With r²SCAN shifted to the HSE06 gap, we obtain for Ba9 N12 Ta2 (P1̄) a refractive index at 589 nm (at 33° from b) of 2.51, a refractive index at 589 nm (at 19° from a) of 2.63 and a refractive index at 589 nm (at 18° from c) of 2.74. Calculations on C₂H₅N₃S₂ (P2₁) with r²SCAN+rVV10 shifted to the HSE06 gap yield a refractive index at 589 nm (at 34° from a) of 1.74, a refractive index at 589 nm (at 16° from c) of 2.11 and a refractive index at 589 nm (along b) of 2.29. With r²SCAN shifted to the HSE06 gap, we obtain for Cu1 O8 Rb6 Si2 (P1̄) a refractive index at 589 nm (at 39° from b) of 1.58, a refractive index at 589 nm (at 48° from c) of 1.59 and a refractive index at 589 nm (at 47° from c) of 1.65. Calculations on Br6 In2 K1 La1 (R3) with r²SCAN+rVV10 shifted to the HSE06 gap yield a refractive index at 589 nm (across c) of 2.00 and a refractive index at 589 nm (along c) of 1.97.